Within r2SCAN shifted to the HSE06 gap, CaTcO4Br in C2/m, no. 12 is found to have a refractive index at 589 nm (at 51° from a) of 1.93, a refractive index at 589 nm (at 23° from c) of 1.94 and a refractive index at 589 nm (along b) of 1.96. Pd7InGa2 in I4/mmm was studied in DFT-r2SCAN, where its mean interband ε2 from 800 to 2500 nm equals 43.